DFT results

As2Br2TaV, 2D sheet, strained +1% along both in-plane axes | PBE | magnetic moment: 0.21 μB/atom
tetragonal C2CrTa (No. 123), using the TaMoC2 cell parameters | optB86b-vdW | magnetic moment: 0.57 μB/atom
1T-CrSe2 | LDA | magnetic moment: 0.72 μB/atom
trigonal CoNiPd (No. 156), biaxially strained by -2% in the (11-20) plane | PBE | magnetic moment: 0.93 μB/atom
cubic CrF6RbTl2 (No. 225) | r²SCAN | magnetic moment: 0.30 μB/atom
monoclinic CoGe2Ru3Si2 (No. 6) | SCAN | magnetic moment: 0.14 μB/atom
trigonal CoNi2Pd (No. 156) | PBE | magnetic moment: 0.89 μB/atom
trigonal CrHfN3Ti (No. 156), biaxially strained by -1% in the (0001) plane | PBE | magnetic moment: 0.35 μB/atom
NaKCoF4 (I4mm), on the lattice of NaKMnF4 | PBEsol | magnetic moment: 0.43 μB/atom
hexagonal Al9Co2Eu (No. 191), at 5 gigapascals | PBEsol | magnetic moment: 0.58 μB/atom
InFeO3 (R32), -1.5% uniaxial strain along [0001] | PBE | magnetic moment: 0.00 μB/atom
trigonal CuFeOS (No. 156) | PBE (remark: not the ground state) | magnetic moment: 1.09 μB/atom